DFT results

Compound & Symmetry & measured & Theory & Remark & Calculated energy gap [eV] \\
\hline
BeNH & P4/nmm & - & HSE06 & - & 4.7 \\
SrHCl & P4/nmm & - & HSE06 & - & 5.1 \\
Lu$_2$(O$_2$)F$_4$ & P$\bar{1}$ & - & r²SCAN & - & 4.2 \\
Tl$_2$BrF & R$\bar{3}$m & - & HSE06 & - & 2.3 \\
Cs$_4$PdAu$_2$H$_{12}$ & P4/mmm & - & r2SCAN+rVV10 & - & 3.0 \\
NaMnBi & P4/nmm & - & r2SCAN+rVV10 & - & 0.8 \\
LiSrN & R3m & - & HSE06 & - & 2.1 \\
orthorhombic TlF & Pbcm & - & HSE06 & - & 3.9 \\
Cu2Mg2Se3 & R-3m & - & an optimally tuned hybrid with spin-orbit coupling & - & 2.6 \\
Li$_2$CuAs & F$\bar{4}$3m & - & DD-r2SCANH with spin-orbit coupling & - & 1.4 \\
TlAlMo2O8 & P-3m1 & - & r²SCAN & - & 4.3 \\
CsAgO & I4/mmm & - & HSE06 & - & 2.8 \\
Rb4KF5 & I4/m & - & r²SCAN & - & 6.4 \\
CsNbF$_6$ & R$\bar{3}$ & - & GW (G₀W₀@r2SCAN) & - & 10.0 \\
SrCu$_2$O$_2$ & I4$_1$/amd & band gap = 3.2 eV (p-type) & DD-r2SCANH with spin-orbit coupling & - & 3.5 \\
Tl2SrCl4 & I4/mmm & - & HSE06 & - & 4.2 \\
Pb(NO3)F & Amm2 & - & HSE06 & - & 4.3 \\
Mg$_2$ScTaO$_6$ & R3 & - & HSE06 & - & 5.8 \\
AgBi$_3$O$_4$I$_2$ & Amm2 & - & HSE06 & - & 2.4 \\
Rb$_2$MgSiSe$_4$ & Fddd & - & r2SCAN+rVV10 & - & 3.1 \\
Mo$_3$Te$_3$I & R$\bar{3}$ & band gap = 0 eV (a metal, no gap) & r2SCAN+D4 & - & 0.0 \\
PrYO$_3$ & Pnma & - & HSE06 & 4f levels left out & 6.3 \\
CsClF$_2$ & P4/mmm & - & HSE06 & - & 4.9 \\
LiBiMgO$_4$ & Imma & - & HSE06 & - & 2.6 \\